DFT results

## gas-phase ion-pair formation e⁻ + TiMeCl2 → TiMeCl⁺ + Cl⁻ + e⁻
ωB97M-V//ωB97X-D3(BJ) results
remark: not checked against measurements
thermochemical threshold energy at 0 K: 8.50 eV